formula; symmetry; system; functional; remark; result
K2NiF4-type dicalcium silicate; -; O interstitial (O_{i}); DD-RSH-CAM; -; "(0/+1) charge transition level above the VBM 1.10 eV; (0/+1) charge transition level below the CBM 6.82 eV; (-1/0) charge transition level above the VBM 4.40 eV; (-1/0) charge transition level below the CBM 3.52 eV; (-2/-1) charge transition level above the VBM 4.42 eV; (-2/-1) charge transition level below the CBM 3.50 eV"
Zn2SnO4; Cmmm; Sb on Sn's site; DFT-HSE06; -; "(0/+1) charge transition level above the VBM 2.47 eV; (0/+1) charge transition level below the CBM 0.01 eV"
HZO; Pc, #7; La-Sr pair (LaHf–SrHf), long-range-ordered alloy; DFT-HSE06; the host may rearrange around La_Hf–Sr_Hf(-1); "(-1/0) charge transition level above the VBM 0.96 eV; (-1/0) charge transition level below the CBM 4.62 eV; (-3/-1) charge transition level above the VBM 1.39 eV; (-3/-1) charge transition level below the CBM 4.19 eV"
AgBi4F13; I-4, #82; Sr on the Ag site (SrAg); DFT-HSE06; further charges may be stable; "(0/+1) charge transition level above the VBM 4.82 eV; (0/+1) charge transition level below the CBM 0.84 eV"
Cs3H5Zn; I4/mcm, #140; Zn vacancy (VZn); DFT-HSE06; -; "(0/+2) charge transition level above the VBM 1.69 eV; (0/+2) charge transition level below the CBM 2.02 eV; (-2/0) charge transition level above the VBM 2.82 eV; (-2/0) charge transition level below the CBM 0.89 eV"
monoclinic WO3; P21/c; F on O's site, site 4e at 0.02 0.24 0.74; r2SCAN with HSE06 band edges; further charges may be stable; "(0/+1) charge transition level above the VBM 2.90 eV; (0/+1) charge transition level below the CBM 0.00 eV"
zinc oxide; -; In-H pair (In_{Zn}–H_{i}); DFT-HSE06; -; "(0/+2) charge transition level above the VBM 2.46 eV; (0/+2) charge transition level below the CBM 0.07 eV"
BeP4Si2Zn; I-4, #82; Al on the Be site (AlBe); r2SCAN with HSE06 band edges; -; "(0/+1) charge transition level above the VBM 1.92 eV; (0/+1) charge transition level below the CBM 0.05 eV"